- LiRuPb2O6 (P21/c), Cl substituting for O (site 3 of 3), 1 in 24: HSE (remark: doubtful: it includes the strain energy of another functional's geometry) energy of substitution 0.95 eV
- niobium gallium carbide MAX phase, substitutional cadmium impurity at the gallium site (Cd_Ga), 1 of 8 replaced: GGA-PBEsol DOS within ~0.4 eV of E_F 0.398 states/eV per atom
- trigonal CdTlAsBr6 (P312), (11-20) face, thickness t = 6.9 Å: HISS+SOC calculated electronic band gap 4.06 eV
- Hf3Cu4Si2 (P-62m), (10-10) surface, 5.4 Å film: MACE-MPA-0 (machine-learned potential) surface energy σ 2.10 J/m^2
- InZnPt, (110)-cut slab, ca. 11 Å thick: GGA-PBEsol (remark: doubtful) DOS within ~0.2 eV of E_F 0.450 states/eV per atom
- Ga3Al5As7Sb (Cm), neutral As vacancy (site 6 of 7), 32-atom cell, from the pure elements: r²SCAN formation energy 4.20 eV
- monoclinic Ti3HfC2Si2 (Pm): GGA-PBEsol DOS within ~0.4 eV of E_F 0.436 states/eV per atom
- trigonal tantalum disilicide (TaSi2) (P3112), substitutional molybdenum impurity at the silicon site (Mo_Si), 1 of 18 replaced: r2SCAN+SOC energy of substitution 2.22 eV
- hexagonal ScMg15 (P-6m2): HSE DOS within ~0.4 eV of E_F 0.405 states/eV per atom
- KNbO3 (R-3), (11-20) surface, 10.9 Å film: AM05 CBM depth below vacuum 2.36 eV
- PtBiSb (P213): r2SCAN+SOC (remark: doubtful: it includes the strain energy of another functional's geometry) formation energy -0.34 eV atom⁻¹
- orthorhombic Al2Ni (Immm), (100) face, thickness t = 6.2 Å: r²SCAN (remark: doubtful: it includes the strain energy of another functional's geometry) surface energy σ 1.67 J/m^2